Calculated properties

| Formula | Symmetry | Case | Method | Density of states within about 0.2 eV of the Fermi level [states/eV per atom] | Spin polarisation near the Fermi level [%] | Largest spin moment on one atom [μB] | Energy relative to the unstrained cell [meV/atom] | Uniaxial stress, positive in tension [GPa] |
|---|---|---|---|---|---|---|---|---|
| Fe3Ni3C2 | C2 | ε = -4.5% along [001], all other strain components zero | DFT-PBEsol | 0.805 | -29.47 | 1.729 | 23.36 | -17.26 |